We ran r2SCAN+U on the (001) surface of FeSn(PO4)2 in P21/m (ending in O over P) and found that its surface energy per unit area is 0.9 J m-2.
When S on P's site in InSiP3 in Pnma (site 4c at 0.13 0.25 0.1) is calculated with DD-RSH-CAM, the donor level (+1/0) above E_v is 0.45 eV and the donor level (+1/0) below E_c is 0.01 eV.
When Cr on Sn's site in AgCuZnSnTe4 in I-4 (in the growth that favours it most) is calculated with r2SCAN+rVV10 with HSE06 band edges, the formation energy with the Fermi level at midgap is 1.22 eV.
We ran hybrid DFT (HSE06) on the (11-20) face of hexagonal potassium hexafluorosilicate in No. 186 (top layer 2 F, then K2SiF2, from the bulk band edges) and found that its CBM depth below vacuum is 0.2 eV.
We ran r2SCAN+rVV10 on a random mixed crystal of HfSe1.519S0.481 in No. 164 and found that its energy of mixing is 1.9 meV/atom, its interaction parameter Ω is 0.016 eV per shared site, its crystal density is 7.06 g cm⁻³ and its departure of the cell volume from Vegard's law (positive if larger) is 0.4 %.
We ran PBE0 on a vacancy of Ca next to interstitial H in CaF2 in Fm-3m and found that its binding energy ((Va_Ca–H_i)^{0} formed from Va_Ca^{-1} + H_i^{+1}, positive if bound) is 1.82 eV and its binding energy ((Va_Ca–H_i)^{-1} formed from Va_Ca^{-2} + H_i^{+1}, positive if bound) is 2.17 eV.
We ran DFT (r2SCAN) on the (100) surface of SmPdAl in Pnma (ending in Sm over Al) and found that its surface energy per unit area is 1.3 J m-2.
We ran r2SCAN+rVV10 with HSE06 band edges on the N_Te defect in tin telluride in No. 62 (in the growth that favours it most) and found that its formation energy with the Fermi level at midgap is 2.27 eV.